Within vdW-DF-cx, AlB2-type ZrB2 (P6/mmm) is found to have a theoretical band gap of 0.00 eV.
Within GW (G₀W₀@PBE), Al2SbP (P-4m2, No. 115) is found to have a theoretical band gap of 1.14 eV.